t-HfO2 (110) slab in vacuum (P42/nmc, 6 cation layers), indexed on a 3.6 × 3.6 × 5.2 Å cell, with 2 NH3 taken up on each face per 26 Å² cell / r²SCAN+rVV10 (remark: not checked against measurements; the lowest empty level may be a vacuum state; the film left that phase as it relaxed, and what it became depends on the search; the phase may yet survive in DFT; sensitive to the arrangement of H; the k-mesh can miss a band edge) / electron affinity averaged over both surfaces: 0.54 eV / theoretical VBM–CBM gap (counting any surface states): 3.32 eV